When a freestanding (101)-oriented tetragonal HfO₂ (P42/nmc) thin film with a thickness of 5 cation layers (reference cell for hkl: 3.6 × 3.6 × 5.2 Å, adsorbate loading per face: 5 H₂O per 45 Å²) is calculated with r2SCAN+rVV10 (remark: not checked against measurements; it may have no barrier to the lower form; some molecules are loosely bound and turn easily; sensitive to the arrangement of H; only metastable; the k-mesh can miss a band edge), the average bulk-based EA of the two surfaces is 0.45 eV. We ran r2SCAN+rVV10 on the 4-cation-layer brookite TiO₂(210) slab in vacuum (reference cell for hkl: 9.2 × 5.4 × 5.1 Å, adsorbate loading per face: 4 H₂O per 73 Å²) (remark: not checked against measurements; sensitive to the arrangement of H; the k-mesh can miss a band edge) and found that its depth of the bulk conduction band minimum below the higher of the two surface vacuum levels is 4.66 eV and its electron affinity E_vac − EC (bulk EC, lower of the two faces' vacuum levels) is 4.28 eV.